DFT results

| Formula | Space group | Case | Theory | Remark | ∫(ρ↑ − ρ↓) dV over the atom's Voronoi cell [electrons] |
|---|---|---|---|---|---|
| 3C-silicon carbide | F-43m | Co-for-Si substitution (Co_Si), 3C polytype, charge 0, spin 1/2, about Cs symmetry, nucleus: Co with 4 C at 1.93 to 1.94 Å, part of the defect and with the most spin | DD-PBE0 on HSE06 geometries | - | 1.020 |
| HfO2 | Pca21 | N on O's site next to Zr on Hf's site, charge 0, spin 1/2, on the O site with 3 Hf at a mean 2.10 Å, about C1 symmetry, nucleus: Zr with 6 O at 2.04 to 2.24 Å and 1 N at 2.19 Å, part of the defect, 2.19 Å from the atom with the most spin | PBEsol on HSE06 geometries | the electron may be partly the host's own | -0.005 |